According to r²SCAN, Ba2Sc2O5 [P4/mmm] has a strongest infrared line of 286 cm-1, a strongest infrared line's intensity of 4258 km/mol, a total infrared intensity of 8799 km/mol and a highest polar longitudinal frequency of 800 cm-1. According to r²SCAN+U and HSE06, Y2V2O7 [P-1] has a strongest infrared line of 561 cm-1, a strongest infrared line's intensity of 2284 km/mol, a total infrared intensity of 13696 km/mol and a highest polar longitudinal frequency of 888 cm-1. At the r²SCAN+rVV10 and r²SCAN level, In4SeS3 [No. 31] shows a strongest infrared line of 294 cm-1, a strongest infrared line's intensity of 470 km/mol, a total infrared intensity of 2172 km/mol and a highest polar longitudinal frequency of 338 cm-1. At the r²SCAN level, LaZnPO [No. 129] shows a strongest infrared line of 307 cm-1, a strongest infrared line's intensity of 1235 km/mol, a total infrared intensity of 3607 km/mol and a highest polar longitudinal frequency of 547 cm-1.